When As-site Sn (6-fold site) in As₂BaO₆ in C2/c, monoclinic (1 in 8) is calculated with MACE-MPA-0+D3(BJ) (machine-learned potential), the substitution energy is -0.16 eV.